* cuprite (red copper oxide), +1.6% biaxial strain parallel to (110): PET-MAD-S 1.6 (machine-learned potential) lowest optical phonon at the zone centre (negative if imaginary) 60.70 cm⁻¹
* GaB5N4Sb2 in Amm2, #38: PBE+D3(BJ) density 4.635 g/cm³, mean distance to the nearest neighbour 1.616 Å, lattice constant a 5.908 Å, lattice constant b 2.708 Å, lattice constant c 18.96 Å, mean distance from the Sb site to its 3 nearest neighbours 2.514 Å
* Cs2AgBiBr6 (caesium silver bismuth bromide) in Fm-3m, #225, -1.6% biaxial strain parallel to (001): DFT (PBEsol) density 5.140 g/cm³, mean distance to the nearest neighbour 2.967 Å, shortest distance from Cs to its first shell of neighbours 3.892 Å, longest distance from Cs to its first shell of neighbours 3.949 Å, strain normal to the (001) plane 1.235 %
* AlB3As4 in P-6m2, #187: r2SCAN meta-GGA mean electron mass 0.32 electron masses
* Ti in P6/mmm, at 4 GPa: MEAM (force field) lowest optical phonon at the zone centre (negative if imaginary) 68.85 cm⁻¹
* MgZn6O7 in C2/m, on the lattice of CdZn6O7: HSE06 hybrid DFT computed smallest direct gap 2.655 eV
* ordered W0.75Mo0.25S2 in Imm2, #44, uniaxially strained by -4.5% along [100]: PBE+D3(BJ) longest distance from W to its first shell of neighbours 2.419 Å, mean transverse strain 0.719 %
* Cr3Si-type Nb3Pt: DFT (PBEsol) energy of formation -0.4 eV per atom
* ordered AlP0.25As0.75 in P3m1, #156: DFT-LDA hole mass (harmonic mean over directions) 0.313 m_e
* Cd4Sb2O in I4/mmm, #139: LAK density of states within about 0.2 eV of the Fermi level 0.162 states/eV per atom
* ordered ZnS0.5Se0.5 in Ima2, #46: DFT (PBE) density 4.604 g/cm³, mean distance to the nearest neighbour 2.391 Å, lattice constant a 7.900 Å, lattice constant b 7.903 Å, lattice constant c 11.17 Å
* Pb2AlTaO6 in P4/mmm, #123: GW (G0W0@PBE) computed smallest direct gap 2.811 eV
* macedonite (lead(II) titanate), -1.6% biaxial strain parallel to (001): revTPSS (remark: doubtful: it relaxed to a cell whose proportions differ from the given one's by over 8%) energy relative to the unstrained cell 5.823 meV/atom, mean in-plane stress, positive in tension -4.351 GPa
* Li4TaCo3O8 in R-3m, #166: DFT (PBEsol) volume 9 Å³ per atom
* FeZnO2 in P4mm, #99: r2SCAN+rVV10 (remark: doubtful: it relaxed to a cell whose proportions differ from the given one's by over 8%) density of states within about 0.2 eV of the Fermi level 0.186 states/eV per atom, mean Fermi velocity 3.007 10⁵ m/s, spin polarisation near the Fermi level -31.94 %, largest spin moment on one atom 3.348 μB
* SrPbGe2O6 in P4/mmm, #123, uniaxially strained by +1.5% along [001]: DFT (PBEsol) volume 11 Å³ per atom